Simulation summary

ReSeTe (P-1, triclinic), two-dimensional crystal, 2 layers by HSEsol => computed band gap 1.52 eV
CaMg2ZnN (P4/mmm, tetragonal) by MGGAC => computed band gap 0.00 eV
Ca5Zn4Ge, (110) film, about 10 Å thick (on the ordered crystal's own axes), with Li for the outermost Ca by rev-vdW-DF2 => work function 3.41 eV
MnCr2TaO8, (010)-cut slab, about 10 Å thick (on the ordered crystal's own axes), with S for the outermost O by HSE06 hybrid DFT => computed band gap 0.00 eV
full-Heusler Sr2AuBi (110), 5.6 Å film by DFT (PBEsol) => surface energy 0.53 J/m²
CaTi2O4 (Cmcm, orthorhombic), P-on-Ti substitution, 12.5% P by r2SCAN meta-GGA => lattice constant a 3.068 Å, lattice constant b 9.845 Å, lattice constant c 10.15 Å, mean distance from the doped site to its 6 nearest neighbours 2.140 Å, change in volume per atom 2.504 %
Sb2S2Te (R-3m, rhombohedral) by r2SCAN+D4 => volume 27.0 Å³ per atom
Cs2OsCl5Br (100) (I4mm, tetragonal), 14.6 Å film by DFT (PBEsol) => work function 5.20 eV
Ca4Pd2Au (R-3m, rhombohedral) by WC => density of states within about 0.4 eV of the Fermi level 0.518 states/eV per atom
La3Au2Ag3 (10-10) (P-62m, hexagonal), 12.9 Å film by HSE06 hybrid DFT (remark: doubtful) => density of states within about 0.2 eV of the Fermi level 0.721 states/eV per atom
Cu4GaFe3S8 (C2, monoclinic) by PBEsol+DMFT (remark: not the ground state) => computed band gap 0.00 eV
SrSb2 (010) (P21/m, monoclinic), 13.0 Å film by r2SCAN meta-GGA => work function 3.63 eV
Nb14WFe (P4/mmm), neutral Nb vacancy (site 5 of 5), 32-atom cell by HSE06 hybrid DFT => density of states within about 0.4 eV of the Fermi level 0.873 states/eV per atom, spin polarisation near the Fermi level -2.02 %, net spin moment of the cell 1.661 μB, largest spin moment on one atom 3.077 μB
Sc5P4O (I4, tetragonal) by r2SCAN meta-GGA => energy of formation -1.94 eV per atom
Sc3Ni7P4 (C2/m, monoclinic), Cu-on-Ni substitution (site 2 of 4), 1 in 14 by r2SCAN+rVV10 => density of states within about 0.4 eV of the Fermi level 0.546 states/eV per atom
ZrSnO4 (010) (C2/c, monoclinic), 10.6 Å film by HSE06 hybrid DFT => surface energy 0.72 J/m²
Mo3Re2S7Te3 (Cm), sheet, 1 layer by SOGGA (remark: doubtful) => electron affinity 4.75 eV
LaSn (001) (Cmcm, orthorhombic), 11.0 Å film by HSE06 hybrid DFT => density of states within about 0.2 eV of the Fermi level 0.613 states/eV per atom
Y4SiAs2Se (100) (I-4m2, tetragonal), 14.3 Å film by r2SCAN meta-GGA => mean distance to the nearest neighbour 2.861 Å, distance between the film's outermost nuclei 11.83 Å, shortest distance between two atoms 2.788 Å
BaLaCuS3 (010) (P21/m, monoclinic), 4.1 Å film by HSE06 hybrid DFT => computed band gap 2.73 eV
Ni2AuSn2Sb2 (R-3m), (10-11) surface, 11.0 Å film by r2SCAN meta-GGA => surface energy 0.59 J/m²
PtNiF2 (11-20) (R-3m, rhombohedral), 7.0 Å film by DFT (PBEsol) => work function 5.13 eV
LaCu2Zn4 (I4/mmm, tetragonal), Y-on-La substitution, 1 in 4 by DFT (PBEsol) => substitution energy -0.27 eV
Ag5Al (10-10) (P-3m1, trigonal), 10.0 Å film by r2SCAN meta-GGA => density of states within about 0.2 eV of the Fermi level 0.278 states/eV per atom